First-principles data

1. Cr$_{2}$S$_{2}$ClI [Pmm2]: r2SCAN+SOC magnetic moment 1.0 μ_B/atom
2. kesterite CZTSe, +3% shear deformation between [100] and [001]: PET-OMat-S (machine-learned potential) energy difference ΔE with respect to the unstrained lattice 2.244 meV atom⁻¹, shear stress τ 1.001 GPa